First-principles data

r2SCAN+D3(BJ) run on TiMoS4 [Cm, no. 8], 2D sheet, 1 layer finished: cleavage energy = 0.44 J/m2
LDA run on GaSnTe [R-3m, no. 166], 2D sheet, 1 layer finished: cleavage energy = 0.20 J/m2
HSE06+D3 run on InGa2Te2Se [Cm, no. 8], 2D sheet, 2 layers finished: cleavage energy = 0.19 J/m2
r2SCAN+D3(BJ)-ATM+SOC run on In2SeS [P63mc], sheet, 2 layers finished: cleavage energy = 0.22 J/m2
rVV10 run on aluminum chloride (AlCl3) [R-3, no. 148], 2D sheet, 3 layers finished: cleavage energy = 0.26 J/m2
r2SCAN+D3(BJ) run on ScAgP2Se6 [P-31c, no. 163], 2D sheet, 1 layer finished: cleavage energy = 0.30 J/m2
rev-vdW-DF2 run on SbVS4 [P2/m, no. 10], 2D sheet, 1 layer finished: cleavage energy = 0.31 J/m2
r2SCAN+D3(BJ) run on Ga2SeS [P2/m, no. 10], 2D sheet, 1 layer finished: cleavage energy = 0.27 J/m2
rev-vdW-DF2 run on Hf3TiTe8 [R-3m, no. 166], 2D sheet, 3 layers finished: cleavage energy = 0.34 J/m2
rVV10 run on Sn2S3Se [P-1, no. 2], 2D sheet, 1 layer finished: cleavage energy = 0.32 J/m2
PET-OMat-S+D3(BJ) (machine-learned potential) run on Na2UI6 [R-3, no. 148], 2D sheet, 2 layers finished: cleavage energy = 0.20 J/m2
rVV10 run on TaTe3 [P21/m], sheet, 1 layer finished: cleavage energy = 0.49 J/m2
LDA run on Ag2RhCl6 [R-3, no. 148], 2D sheet, 2 layers finished: cleavage energy = 0.28 J/m2
LDA run on ZrSn3S7Se [Pm, no. 6], 2D sheet, 2 layers finished: cleavage energy = 0.23 J/m2
rVV10 run on TlAu3O6 [C2/m], sheet, 2 layers finished: cleavage energy = 0.60 J/m2
rVV10 run on La2SnI2 [P-3m1], sheet, 1 layer finished: cleavage energy = 0.26 J/m2
r2SCAN+D3(BJ) run on Nb2Se [P4/nmm, no. 129], 2D sheet, 3 layers finished: cleavage energy = 0.71 J/m2
rVV10 run on NbSe2Br2 [C2/m, no. 12], 2D sheet, 2 layers finished: cleavage energy = 0.33 J/m2
r2SCAN+rVV10 run on ruthenium(III) iodide (RuI3) [R-3, no. 148], 2D sheet, 1 layer finished: cleavage energy = 0.29 J/m2
HSE06+D3 run on CuAsF5 [C2/c, no. 15], 2D sheet, 1 layer (remark: not the ground state) finished: cleavage energy = 0.25 J/m2
SevenNet-l3i5+D3(BJ) (machine-learned potential) run on Nb2CSTe [P3m1, no. 156], 2D sheet, 2 layers finished: cleavage energy = 0.66 J/m2
rVV10 run on HfZrV2Se8 [C2/m, no. 12], 2D sheet, 1 layer finished: cleavage energy = 0.43 J/m2
r2SCAN+D3(BJ) run on ZrSn2Se6 [P-31m, no. 162], 2D sheet, 2 layers finished: cleavage energy = 0.30 J/m2
rVV10 run on Ge2SnF8 [C2/m, no. 12], 2D sheet, 2 layers finished: cleavage energy = 0.29 J/m2
r2SCAN+D3(BJ) run on Hf2ZrSe6 [C2/m], sheet, 2 layers finished: cleavage energy = 0.35 J/m2
rVV10 run on TaWO4 [Cm, no. 8], 2D sheet, 2 layers finished: cleavage energy = 0.48 J/m2
rVV10 run on Cu2SnBr6 [R-3, no. 148], 2D sheet, 1 layer finished: cleavage energy = 0.30 J/m2
r2SCAN+D3(BJ) run on Nb2Mo3Se10 [Cm, no. 8], 2D sheet, 2 layers finished: cleavage energy = 0.50 J/m2
rVV10 run on TiS2 [P63mc], sheet, 1 layer finished: cleavage energy = 0.40 J/m2
rev-vdW-DF2 run on H2CoO2 [P-3m1], sheet, 4 layers finished: cleavage energy = 0.55 J/m2
rVV10 run on V2S [P4/nmm, no. 129], 2D sheet, 1 layer finished: cleavage energy = 0.63 J/m2
r2SCAN+D3(BJ)-ATM run on CaOCl [C2/m], sheet, 3 layers finished: cleavage energy = 0.19 J/m2